First-principles data

Ni2AgAl3 (space group P3m1), neutral Ni-on-Ag antisite, 24-atom cell, from the pure elements by DFT-HSE06 (remark: doubtful: it includes the strain energy of another functional's geometry) -> formation energy -0.15 eV
tetragonal Ni3Fe2Mn (space group P4/nmm), (100) surface, film thickness 7.0 Å by DFT-HSE06 (remark: doubtful: it includes the strain energy of another functional's geometry) -> surface energy 1.54 J/m²
InCu3O2 (space group Cmce), (010) surface, 11.0 Å film by DFT-HSE06 -> calculated smallest direct gap 0.967 eV
Ti6CoCu5 (space group Cmm2), (010) surface, 6.5 Å film by DFT-HSE06 -> density of states within about 0.2 eV of the Fermi level 0.525 states/eV per atom
Cd3Zn2S5 (space group Imm2), (100) surface, 5.9 Å film by HSE12s -> calculated band gap 3.02 eV
trigonal Fe2Si (space group P-3m1), point defect Cd_Si, 1 out of 12 by BEEF-vdW (remark: doubtful: it includes the strain energy of another functional's geometry) -> substitution energy 3.64 eV
cubic CuH3NCl (space group I213), neutral point defect Va_N, supercell of 48 atoms by sX-LDA -> calculated widest gap near the Fermi level 1.541 eV, calculated gap between filled and empty levels 1.111 eV, net spin moment of the cell 1 μB, largest spin moment on one atom 0.534 μB
monoclinic Sn4ZrS10 (space group C2/m) by r2SCAN+D3(BJ) -> mean spacing of the layers 5.942 Å